DFT results

1. La2CoC4 [Ibam]: r2SCAN meta-GGA formation energy per atom -0.24 eV atom⁻¹
2. Ti3Rh2Zn [P4/mmm]: r2SCAN meta-GGA formation energy per atom -0.60 eV atom⁻¹
3. Ag2Au4Sb [I4/mmm]: r2SCAN meta-GGA formation energy per atom 0.06 eV atom⁻¹
4. C19H11F3FeO4 [P-1]: r2SCAN+rVV10 formation energy per atom -0.35 eV atom⁻¹